Simulation summary

## B2 CoAl (Pm-3m), +1.5% uniaxial strain along [111]
SevenNet-0 (machine-learned potential) results
lowest optical phonon at the zone centre (negative if imaginary): 226.2 cm⁻¹

## Hg2ZnS2Se (P3m1, no. 156), -2% uniaxial strain along [1-100]
DFT (PBE) results
lowest optical phonon at the zone centre (negative if imaginary): 22.37 cm⁻¹

## LiBiO3 (R-3), on the lattice of LiNbO3
DFT (PBE) results
lowest optical phonon at the zone centre (negative if imaginary): 92.22 cm⁻¹

## ScInAl2O6 (R3, no. 146), +2% biaxial strain in the (11-20) plane, other dimensions held
MACE-MPA-0 (machine-learned potential) results
lowest optical phonon at the zone centre (negative if imaginary): 161.6 cm⁻¹

## beta′-MgAg, -1.5% biaxial strain in the (111) plane
SevenNet-0 (machine-learned potential) results
lowest optical phonon at the zone centre (negative if imaginary): 165.1 cm⁻¹

## B2AlP2As (P3m1, no. 156)
PET-MAD-S 1.6 (machine-learned potential) results
lowest optical phonon at the zone centre (negative if imaginary): 111.0 cm⁻¹

## CaF2-type cobalt disilicide, -1.5% biaxial strain in the (001) plane
DFT (PBE) results
lowest optical phonon at the zone centre (negative if imaginary): 311.3 cm⁻¹

## Sr2ZrTiO6 (I4/m, no. 87), +1% uniaxial strain along [001]
DFT (PBEsol) results
lowest optical phonon at the zone centre (negative if imaginary): 33.04 cm⁻¹
mean electronic relative permittivity: 5.380
long-wavelength refractive index (mean over directions): 2.320
birefringence (extraordinary less ordinary index): 0.011

## TiHfC2 (P6_3mc, no. 186)
PET-OMat-S (machine-learned potential) results
lowest optical phonon at the zone centre (negative if imaginary): 92.07 cm⁻¹

## MgHgCu (Imma, no. 74)
PET-MAD-S 1.6 (machine-learned potential) results
lowest optical phonon at the zone centre (negative if imaginary): -47.44 cm⁻¹

## TlO4F (F-43m, no. 216)
DFT (PBE) results
lowest optical phonon at the zone centre (negative if imaginary): -613.9 cm⁻¹

## HfTi7Si8 (Pmmm, no. 47)
PET-MAD-S 1.6 (machine-learned potential) results
lowest optical phonon at the zone centre (negative if imaginary): 12.61 cm⁻¹